Computed values

GGA-PBEsol gives W diffusion along the Σ13 (31-40)[0001] symmetric tilt grain boundary in hcp Ru (remark: the same calculation in r2SCAN missed its lab check; may depend on the cell's width) a migration barrier of the W interstitial or interstitialcy (along [5-720]) of 2.42 eV.